DFT results

PBEsol predicts that a sheet of Ge has an electronic density of states near the Fermi level (within about 0.2 eV) of 0.136 states/eV per atom and an average in-plane Young's modulus Y2D of 55.12 N/m.
r2SCAN+rVV10 predicts that ZrMoSe3Te (P3m1, No. 156) (-2.4% biaxial strain in (0001), no Poisson relaxation) has an electronic density of states near the Fermi level (within about 0.2 eV) of 0.439 states/eV per atom, a strain energy of 11.63 meV per atom and a mean in-plane stress (negative in compression) of -3.103 GPa.
revTPSS gives HfZrVN3 (P3m1, No. 156) (-0.8% (0001) biaxial strain) (remark: doubtful) an electronic density of states near the Fermi level (within about 0.2 eV) of 0.493 states/eV per atom.
r²SCAN gives RuPd2Co3Si3 (Amm2, No. 38) (+0.75% [001]/[100] shear strain) an electronic density of states near the Fermi level (within about 0.2 eV) of 0.469 states/eV per atom, a spin polarization near the Fermi level of -18.59 % and a maximum site-projected spin moment of 1.410 μB.
PBE predicts that hcp Zn (P63/mmc) (remark: doubtful) has an electronic density of states near the Fermi level (within about 0.2 eV) of 0.184 states/eV per atom and an average Fermi velocity of 14.80 10⁵ m/s.
LDA predicts that SnC6 (P6/mmm, No. 191) has an electronic density of states near the Fermi level (within about 0.2 eV) of 0.254 states/eV per atom.
PBEsol predicts that LuNi2Si2 (I4/mmm, No. 139) (lattice parameters set to ScNi2Si2 values) has an electronic density of states near the Fermi level (within about 0.2 eV) of 0.639 states/eV per atom, a Drude ħω_p (rms average over x, y and z) of 5.240 eV, an ab-plane unscreened plasma frequency of 4.638 eV, an unscreened plasma frequency along c of 6.273 eV, a direction-averaged ρλ of 8.868 10⁻¹⁶ Ω m² and a resistivity–mean free path product in the basal plane of 10.72 10⁻¹⁶ Ω m².
PBEsol predicts that MgSc2Ga2 (P4/mbm, No. 127) (+1.5% (001) biaxial strain) has an electronic density of states near the Fermi level (within about 0.2 eV) of 0.781 states/eV per atom and a mean in-plane stress (negative in compression) of 0.986 GPa.